* alpha-quartz SiO2 [P3221], As on Si's site next to Mg on Si's site, charge 0, spin 1/2, about C1 symmetry, nucleus: Si with 4 O at 1.61 to 1.63 Å, 3.77 Å from the atom with the most spin: r²SCAN on HSE06 geometries (remark: HSE06, which gave the structure, may spread the hole too far; the isotropic part lacks core polarization) isotropic ²⁹Si hyperfine coupling a 17.1 MHz, axial ²⁹Si hyperfine coupling b (A∥ = a + 2b) -1.17 MHz
* diamond cubic Si, C_{i}-F_{i} complex, charge 0, spin 1/2, about Cs symmetry, nucleus: Si with 1 F at 1.66 Å, 1 C at 1.79 Å and 2 Si at 2.31 Å, 1.79 Å from the atom with the most spin: DFT-HSE06 (remark: sensitive to the k-mesh; the isotropic part lacks core polarization) isotropic ²⁹Si hyperfine coupling a 41.5 MHz, axial ²⁹Si hyperfine coupling b (A∥ = a + 2b) -0.42 MHz
* beta-Si3N4, point defect Fe_{i}, charge +2, spin 2, about Ci symmetry, nucleus: Si with 4 N at 1.72 to 1.78 Å, 3.47 Å from the atom with the most spin, mean of 2 alike, the 2nd highest in isotropic coupling's size of 3 such: DFT-HSE06 (remark: the isotropic part lacks core polarization) isotropic ²⁹Si hyperfine coupling a -0.36 MHz, axial ²⁹Si hyperfine coupling b (A∥ = a + 2b) -0.36 MHz
* 4H-SiC, As_{Si}-V_{Si} complex, 4H polytype, charge -1, spin 1, on the quasi-cubic site of Si and the quasi-cubic site of Si, about C1 symmetry, nucleus: Si with 4 C at 1.83 to 1.90 Å, 4.92 Å from the atom with the most spin: DFT-HSE06 (remark: the isotropic part lacks core polarization) isotropic ²⁹Si hyperfine coupling a 16.9 MHz, axial ²⁹Si hyperfine coupling b (A∥ = a + 2b) 0.21 MHz
* Si2N2O [Cmc21], point defect Fe_{Si}, charge -2, spin 2, about C1 symmetry, nucleus: Si with 1 O at 1.64 Å and 3 N at 1.64 to 1.75 Å, 3.04 Å from the atom with the most spin: PBEsol on HSE06 geometries (remark: the isotropic part lacks core polarization) isotropic ²⁹Si hyperfine coupling a 2.49 MHz, axial ²⁹Si hyperfine coupling b (A∥ = a + 2b) -0.46 MHz
* InGaZnO4 [P2/m], Si_{Ga}-F_{i} complex, Ga and Zn ordered in rows, charge +1, spin 1/2, about C1 symmetry, nucleus: Si with 4 O at 1.64 to 1.68 Å, part of the defect, 4.23 Å from the atom with the most spin: DD-PBE0 on HSE06 geometries (remark: a lower, rearranged state exists; the isotropic part lacks core polarization) isotropic ²⁹Si hyperfine coupling a 0.30 MHz, axial ²⁹Si hyperfine coupling b (A∥ = a + 2b) -0.15 MHz
* zinc-blende Si0.5Ge0.5, point defect C_{i}, an ordered alloy, charge +1, spin 1/2, about C2v symmetry, nucleus: Si with 4 Ge at 2.39 to 2.40 Å, 9.17 Å from the atom with the most spin, mean of 4 alike: DFT-HSE06 (remark: sensitive to the k-mesh; the isotropic part lacks core polarization) isotropic ²⁹Si hyperfine coupling a -4.35 MHz, axial ²⁹Si hyperfine coupling b (A∥ = a + 2b) -0.35 MHz
* zircon-type HfSiO4, H_{i}-H_{i} complex, charge -1, spin 1/2, about C2 symmetry, nucleus: Si with 2 H at 1.58 Å and 4 O at 1.70 to 1.74 Å, 1.58 Å from the atom with the most spin: DFT-HSE06 (remark: this charge is never the stable one; the isotropic part lacks core polarization) isotropic ²⁹Si hyperfine coupling a 30.8 MHz, axial ²⁹Si hyperfine coupling b (A∥ = a + 2b) -13.5 MHz